initially clean Ru(10-10) surface with O at a coverage of 4.4 × 10¹⁴ cm⁻², recoil ejection of O from the surface, topmost O, bonded to 3 Ru atoms of the slab, initial velocity along the outward normal, 0.92 nm² supercell, T = 0 K by DFT (r2SCAN) → mean length of its O-Ru bonds to the surface before the kick 2.01 Å, net atomic charge from Bader analysis of the O atom about to be kicked -0.84 e, pre-recoil average Bader net charge of the ruthenium atoms bonded to it 0.26 e